## Ag_3 on TiN(111) whose next N layer is fully replaced by F, lowest total energy among the structures sampled, no cluster-surface reaction
RPBE results
remark: the same calculation in r2SCAN+rVV10 missed its lab check; an idealized termination
binding energy per atom relative to isolated adatoms (positive = bound): 0.79 eV
binding energy of one atom to the rest of the adsorbed cluster, relative to an isolated adatom (positive if bound): 0.81 eV
ΔE per atom relative to bulk metal: 1.21 eV
average binding energy per atom of the supported cluster, free-atom reference (positive = bound): 0.81 eV

## 4-atom Cu cluster on Ge(100)-(2×1):H with one H on each dimer atom, lowest total energy among the structures sampled, no cluster-surface reaction
rev-vdW-DF2 results
remark: the same calculation in r2SCAN+rVV10 missed its lab check; an atom lies within the surface; may include a change of the surface itself; includes the cost of raising sunken adatoms to the surface; rests on an intact structure that is metastable against reacting with the surface; the flat form isn't level
binding energy per atom relative to isolated adatoms (positive = bound): 0.65 eV
binding energy of one atom to the rest of the adsorbed cluster, relative to an isolated adatom (positive if bound): 0.90 eV

## a 3-atom Ir cluster on Ru(0001), with a full layer of H in fcc hollows, lowest form found, including any reaction with the surface
RPBE results
remark: the same calculation in r2SCAN+rVV10 missed its lab check; it reacts with the surface, and a lower structure may well be missing
binding energy per atom relative to isolated adatoms (positive = bound): 0.60 eV
ΔE per atom relative to bulk metal: 0.93 eV
average binding energy per atom of the supported cluster, free-atom reference (positive = bound): 5.59 eV

## Al2 cluster on Ag(111), lowest total energy among the structures sampled, no cluster-surface reaction
r2SCAN+rVV10 results
remark: this method missed its lab check
binding energy per atom relative to isolated adatoms (positive = bound): 0.33 eV
binding energy of one atom to the rest of the adsorbed cluster, relative to an isolated adatom (positive if bound): 0.66 eV
ΔE per atom relative to bulk metal: 0.77 eV
average binding energy per atom of the supported cluster, free-atom reference (positive = bound): 2.97 eV

## a 6-atom Al cluster on Cu(111), lowest form found, unreacted with the surface
RPBE results
remark: the same calculation in r2SCAN+rVV10 missed its lab check; a larger cell may hold a lower, longer shape
binding energy per atom relative to isolated adatoms (positive = bound): 0.49 eV
binding energy of one atom to the rest of the adsorbed cluster, relative to an isolated adatom (positive if bound): 0.77 eV
ΔE per atom relative to bulk metal: 0.03 eV
average binding energy per atom of the supported cluster, free-atom reference (positive = bound): 3.13 eV
energy to split into supported clusters of 4 and 2 atoms: 1.26 eV
energy to split into supported clusters of 3 and 3 atoms: 1.33 eV

## a 2-atom Rh cluster on monolayer h-BN, lowest form found, unreacted with the surface
GGA-PBEsol results
remark: the same calculation in r2SCAN+rVV10 missed its lab check
binding energy per atom relative to isolated adatoms (positive = bound): 0.95 eV
binding energy of one atom to the rest of the adsorbed cluster, relative to an isolated adatom (positive if bound): 1.91 eV
ΔE per atom relative to bulk metal: 4.03 eV
average binding energy per atom of the supported cluster, free-atom reference (positive = bound): 2.65 eV

## cluster of 4 Ag atoms on the clean (100) surface of distorted cubic TaN, lowest total energy among the structures sampled, no cluster-surface reaction
RPBE results
remark: the same calculation in r2SCAN+rVV10 missed its lab check; a soft, vacancy-free slab, unlike the real crystal
binding energy per atom relative to isolated adatoms (positive = bound): 0.20 eV
binding energy of one atom to the rest of the adsorbed cluster, relative to an isolated adatom (positive if bound): 0.32 eV
ΔE per atom relative to bulk metal: 0.50 eV
average binding energy per atom of the supported cluster, free-atom reference (positive = bound): 1.51 eV
energy to split into supported clusters of 2 and 2 atoms: 0.39 eV

## Rh6/MoS2 monolayer, freestanding, with 1 in 16 top S atoms vacant, lowest total energy among the structures sampled, no cluster-surface reaction
r2SCAN+rVV10 results
remark: this method missed its lab check; each separated part has a vacancy of its own; rests on an intact structure that is metastable against reacting with the surface; the program warned about an electronic state
binding energy per atom relative to isolated adatoms (positive = bound): -0.60 eV
binding energy of one atom to the rest of the adsorbed cluster, relative to an isolated adatom (positive if bound): -0.31 eV
energy to split into supported clusters of 4 and 2 atoms: 0.02 eV
energy to split into supported clusters of 3 and 3 atoms: -0.86 eV

## cluster of 2 Mo atoms on Si(111) terminated by a single H on each top Si atom, putative global minimum, including any reaction with the surface
rev-vdW-DF2 results
remark: the same calculation in r2SCAN+rVV10 missed its lab check; it reacts with the surface, and a lower structure may well be missing
binding energy per atom relative to isolated adatoms (positive = bound): 0.69 eV
ΔE per atom relative to bulk metal: 2.82 eV
average binding energy per atom of the supported cluster, free-atom reference (positive = bound): 3.94 eV

## Mo5 cluster on W(110), lowest total energy among the structures sampled, no cluster-surface reaction
r2SCAN+rVV10 results
remark: this method missed its lab check
binding energy per atom relative to isolated adatoms (positive = bound): 0.27 eV
binding energy of one atom to the rest of the adsorbed cluster, relative to an isolated adatom (positive if bound): 0.24 eV
ΔE per atom relative to bulk metal: 0.47 eV
average binding energy per atom of the supported cluster, free-atom reference (positive = bound): 5.51 eV
energy to split into supported clusters of 3 and 2 atoms: 0.76 eV

## Au_4 cluster on hydroxylated α-Al2O3(0001) with 15.3 bridging OH groups per nm², lowest total energy among the structures sampled, no cluster-surface reaction
r2SCAN+rVV10 results
remark: this method missed its lab check
binding energy per atom relative to isolated adatoms (positive = bound): 1.31 eV
ΔE per atom relative to bulk metal: 1.49 eV
average binding energy per atom of the supported cluster, free-atom reference (positive = bound): 2.33 eV
energy to split into supported clusters of 2 and 2 atoms: 0.95 eV

## molybdenum cluster containing 6 atoms on alpha-cristobalite SiO2(101), single silanol density 4.9 per nm², lowest total energy among the structures sampled, no cluster-surface reaction
HSE06+D3(BJ)//r2SCAN+rVV10 results
remark: the same calculation in r2SCAN+rVV10 missed its lab check; may include a change of the surface itself; rests on an intact structure that is metastable against reacting with the surface; the program warned about an electronic state
binding energy per atom relative to isolated adatoms (positive = bound): 2.31 eV